DFT results

We ran rev-vdW-DF2 on TaZrSe3Te (P3m1) (on the lattice of TaMoSe3Te) and found that its average nearest-neighbor distance ⟨dNN⟩ is 2.650 Å and its average of the 6 shortest interatomic distances from the Zr site is 2.653 Å.
When PtPdSi2 (Pmn21) (+2.4% uniaxial strain along [100], other dimensions held) is calculated with PBEsol, the average nearest-neighbor distance ⟨dNN⟩ is 2.429 Å, the shortest center-to-vertex distance in the Pd coordination polyhedron is 2.419 Å and the maximum distance from Pd to its first-shell neighbors is 2.927 Å.